DFT results

According to DFT (PBEsol), the (010) surface of HfNb4C3NH (Cm) has a surface energy γ of 1.94 J m-2.